crystal	space group	system	method	remark	result
AlZr3	Pm-3m	N interstitial defect (N_i)	PBEsol + defect scattering theory	not checked against measurements	specific residual resistivity (dilute limit) 33.8 μΩ cm per at.%
iron	Im-3m	under (001)[100] shear, all other stress components relaxed	RPBE	not checked against measurements; functionals differ widely for this metal	engineering shear strain γ_m corresponding to the stress maximum 16.3 %
dissociation of adsorbed AlI into adsorbed Al and adsorbed I on Al/Ir-terminated IrAl(110)	-	-	rev-vdW-DF2	-	breaking Al-I bond distance at the TS 2.78 Å; modulus of the imaginary harmonic frequency of the transition structure on a rigid slab 43 cm⁻¹; Bader charge on the adsorbate in the transition state (net) 0.90 e; E_ZPE(TS) − E_ZPE(IS) -0.01 eV
Hf0.5Zr0.5O2 in the antipolar Pbca structure with a cation-site Ti doping level of 3.12%	-	zero external stress, random alloy modelled by one Zr16Hf15TiO64 SQS	r2SCAN+rVV10	not checked against measurements	minimum pseudocubic lattice parameter 5.002 Å; intermediate pseudo-cubic cell parameter 5.058 Å; largest pseudocubic lattice parameter 5.232 Å
bare TiN(100)	-	reaction Hf(NMe2)3* → Hf(NMe2)2* + NMe2* (further dissociation; following Hf(NMe2)4 → Hf(NMe2)3* + NMe2*; the grafted Hf is bonded to one N of the surface), 1.16 nm² cell	r2SCAN+rVV10	not checked against measurements; its electronic state is in doubt	reaction barrier 1.77 eV
hydroxylated wz-ZnO(0001) (5.6 μ-OH nm⁻²)	-	surface Zn atom (bonded to 5 O; 1.1 Å below the adsorbate-free surface's top heavy atom; one of 2 alike) beside intact adsorbed aniline, adsorbed at an areal density of 0.92/nm²	HSE06 ΔSCF on r2SCAN+rVV10 geometries	the slab has an unscreened polarization field; the slab's own field lowers the top's lines by roughly 0.2 eV against the substrate's; its calibration, in a metal, may not carry over; a bond of the surface opens	Zn 2p3/2 core ionization energy (relative to the vacuum level of the surface with no adsorbate, calibrated using one experimental peak) 1024.07 eV
isolated neutral Pd–Ta atom pair	-	lowest-energy state found, with respect to the isolated atoms	scalar-relativistic ωB97M-V	not checked against measurements	interaction energy at a separation of 0.9 Å 385.1 eV; interaction energy at a separation of 1 Å 231.5 eV
gaseous SnMe2F2⁻	-	doublet, anion of: difluorodimethyltin	ωB97X-D3(BJ)	-	Sn(center)–C(ligand) distance 2.164 Å; Sn(center)–F(ligand) distance 2.088 Å; angle between two Sn–C bonds 108 deg; C–Sn–F angle 94 deg; angle between two Sn–F bonds 168 deg
the gas-phase dissociation RhCp(cod) → Rh(cod) + Cp	-	cod: 1,5-cyclooctadiene	PBE0-D3(BJ)//ωB97X-D3(BJ)	not checked against measurements	bond dissociation energy (BDE) at 0 K 3.87 eV
α-cristobalite SiO2(101) slab with single (Q3) silanols at a coverage of 4.9 nm⁻²	-	Cl atom (in ClMoO2; bonded to Mo) of the adsorbed product of the step O-SiMe3* + MoO2Cl2 → O-MoO2Cl* + SiMe3Cl (earlier: SiMe3(NMe2) binds at O-H and loses NMe2 as HNMe2), adsorbed at an areal density of 0.61/nm²	PBEsol ΔSCF on r2SCAN+rVV10 geometries	its lab check passed, but had no case like this; the product may have lower forms	Cl 2p3/2 core ionization energy (relative to the vacuum level of the surface with no adsorbate, calibrated using one experimental peak) 205.49 eV
polar orthorhombic (Pca21) Hf0.5Zr0.5O2 with Ca on 3.12% of the cation sites and compensating vacancies on 1.56% of the O sites	-	lattice-matched to the polar phase's (111) plane under +2% biaxial strain, own minimum-energy orientation, cation disorder from a single Zr16Hf15CaO63 SQS	r2SCAN+rVV10	not checked against measurements	film energy relative to the polar orthorhombic phase (Pca2_1) film 0.0 meV per formula unit
surface reaction Si3H8(ads) + Cl(ads) → SiH3SiH2SiH2(ads) + HCl(ads) on Si-terminated TiSi(210) (lattice parameters b < c < a)	-	-	r2SCAN+rVV10//rev-vdW-DF2	the same calculation in rev-vdW-DF2 missed its lab check; an adsorbate has partly split; a lower path, on which other bonds change too, may exist	reaction barrier referenced to the separately adsorbed reactants 1.60 eV
Ti	P63/mmc	F trapped at a vacancy, F next to 5 Ti, including the vacancy's formation, F taken from F2 gas	PBEsol on rescaled r2SCAN geometries	not checked against measurements	heat of solution without zero-point correction -1.98 eV; E_sol incl. r2SCAN ZPE -1.95 eV
Cl substituting for Al at the Σ3 (111)[1-10] symmetric tilt grain boundary in CsCl-type NiAl	-	3.52 solutes per nm² of boundary	PBEsol + Landauer transport	the same calculation in r2SCAN missed its lab check on pure metals' clean boundaries; the solute changed the boundary's structure; may not be converged	added area-specific resistance vs. the undoped boundary 0.478 fΩ m²; resistance–area product (RA) 1.16 fΩ m²; mean electron reflectivity 55.7 %; Landauer conductance per unit area 0.4808 ×10¹⁵ S/m²
the gas-phase dissociative electron attachment e⁻ + BH2(NH2) → BH(NH2)⁻ + H	-	-	PBE0-D3(BJ)//ωB97X-D3(BJ)	not checked against measurements	thermochemical reaction threshold ΔE(0 K) 4.61 eV
gaseous CH2CHCH2CH2CH2	-	-	ωB97M-V//ωB97X-D3(BJ)	not checked against measurements	adiabatic electron affinity EA_ad 0.10 eV
amorphous In-Ga-O with In:Ga = 1:5	-	Ga atom (neighbours O at 1.84, 1.86, 1.86 and 1.89 Å; nearest metal Ga at 3.00 Å), non-defective cell, melt-quench realization 2	HSE06 ΔSCF on r2SCAN geometries	not checked against measurements; a learned potential made the glass	Ga 2p binding energy relative to the average for gallium in the defect-free film 0.14 eV
formation of [CoF4(OH)(H2O)]²⁻(aq) and H⁺(aq) from [CoF4(H2O)2]⁻(aq)	-	-	LC-ωPBE-D3(BJ)/SMD//B3LYP-D4 with no outer waters and a literature proton hydration energy	the same calculation in ωB97M-V/SMD missed its lab check; the method's mean absolute error on like measurements is 4.1 log units	pKa value at 25 °C 12.9
benzotriazole adsorbed on bare CoSi2(111), ending in a Si-Co-Si trilayer	-	molecularly adsorbed at 0.91 per nm²	vdW-DF2	-	shortest N_ads–Co_surf bond distance 1.95 Å
aqueous oxidation of the Si-H bond of Si(SiH3)(PH2)(OH)-H (a cluster model of silicon with phosphorus) by peracetic acid	-	reactants plus 3 explicit H2O, etchant conc. 1 M, multistep oxidative route	ωB97M-V/SMD//B3LYP-D4	this method missed its lab check; the change with temperature is unreliable	effective activation Gibbs energy at 80 °C (maximum rise above the lowest preceding minimum, reactants included) 128.2 kJ mol⁻¹; log10(k_Eyring/s⁻¹) per bond at 80 °C with 1 mol/L etchant -6.1
dissociative electron attachment to gas-phase SbBr2 yielding Br⁻ and SbBr	-	-	r2SCAN-D4//ωB97X-D3(BJ)	not checked against measurements	thermochemical reaction threshold ΔE(0 K) -0.58 eV
clean ruthenium (0001) surface	-	diethyl disulfide adsorbed, 1.01 nm² surface unit cell	r2SCAN+rVV10	-	change in surface dipole moment per simulation cell upon adsorption (positive when its positive end faces outward) 0.16 e Å; adsorbate-induced work function shift -0.30 eV; adsorption-energy ZPE correction -0.08 eV; ΔS_ads^harm at 250 °C, 1 bar -165 J/(mol K)
bixbyite indium oxide	Ia-3	Si–O complex (Si_In–O_i), charge +2, spin 1/2, on the In site with 6 O at a mean 2.19 Å, about C1 symmetry, nucleus: In with 6 O at 2.11 to 2.21 Å, 2.6 Å from the atom with the most spin	r2SCAN on HSE06 geometries	-	¹¹⁵In nuclear quadrupole coupling constant -111 MHz; net spin within the atom's Voronoi cell -0.002 electrons
atomic Cl adsorbed on hydroxylated tetragonal SrTiO3(001), SrO-ended, with 3.3 OH that bridge two Sr and 3.3 lattice OH per nm²	-	areal density of adsorbates: 0.83 nm⁻²	HSE06-D3//r2SCAN+rVV10	not checked against measurements; the real surface's reconstruction is left out; the surface is metastable, as it has a lower form; a bond of the surface opens	electronic adsorption energy ΔE_ads, exothermic negative -1.67 eV; E_ad referenced to 0.5 Cl2 -0.36 eV